DFT results

InAlPSb [Pmm2], neutral Sb vacancy, 32-atom cell, from the pure elements
functional: DFT (PBEsol)
energy of formation: 1.8 eV